First-principles data

Calculations on ZnRu2O4 in Fd-3m with r2SCAN yield a density ρ of 7.15 g/cm^3, an energy relative to competing phases of 113 meV atom⁻¹, an energy of cohesion of 4.75 eV atom⁻¹ and an electronic density of states at the Fermi level N(EF) of 0.27 per eV per atom.
Calculations on ZrSe2S in P2_1/m with r²SCAN+rVV10 yield a density ρ of 5.13 g/cm^3, an energy relative to competing phases of -22 meV atom⁻¹ and an energy of cohesion of 4.95 eV atom⁻¹.
Calculations on AlGeSe in R-3m with r²SCAN+rVV10 yield a density ρ of 4.08 g/cm^3, an energy relative to competing phases of 12 meV atom⁻¹ and an energy of cohesion of 4.08 eV atom⁻¹.
With r2SCAN, we obtain for MgSnVO3F3 in Pca2_1 a density ρ of 4.93 g/cm^3, an energy relative to competing phases of 37 meV atom⁻¹ and an energy of cohesion of 5.17 eV atom⁻¹.
With vdW-DF-cx, we obtain for HfNb2S9 in P2_1/m (non-spin-polarized) a density ρ of 4.97 g/cm^3 and an electronic density of states at the Fermi level N(EF) of 0.222 per eV per atom.
With r²SCAN+U, we obtain for BaCu14O8 in C2/c a density ρ of 5.86 g/cm^3 and an energy relative to competing phases of 17 meV atom⁻¹.
Calculations on ordered Cs2Mg0.5Zn2.5Te4 in C2 with r2SCAN yield a density ρ of 4.93 g/cm^3, an energy relative to competing phases of 0 meV atom⁻¹ and an energy of cohesion of 2.59 eV atom⁻¹.
Calculations on InGeSe in R-3m with r2SCAN yield a density ρ of 5.23 g/cm^3, an energy relative to competing phases of 6 meV atom⁻¹ and an energy of cohesion of 3.38 eV atom⁻¹.